Computed values

According to HSE06 hybrid DFT, Y23CuAl8O48 in P1 has a theoretical band gap including spin-orbit coupling of 2.31 eV.